Calculated properties

r²SCAN gives Sc₅Ru₆Si (space group Immm, orthorhombic) a mean Bader charge on scandium atoms of 1.48 e, a mean Bader charge on ruthenium atoms of -1.25 e and a mean Bader charge on silicon atoms of 0.11 e.

r²SCAN gives ScCo₆Ge₄Si₂ (space group P6/mmm, hexagonal) a Sc 3d partial density of states at the Fermi level per eV per Sc atom of 0.51, a Co 3d partial density of states at the Fermi level per eV per Co atom of 0.50, a Ge 4s partial density of states at the Fermi level per eV per Ge atom of 0.025, a Ge 4p partial density of states at the Fermi level per eV per Ge atom of 0.13 and a Si 3p partial density of states at the Fermi level per eV per Si atom of 0.15.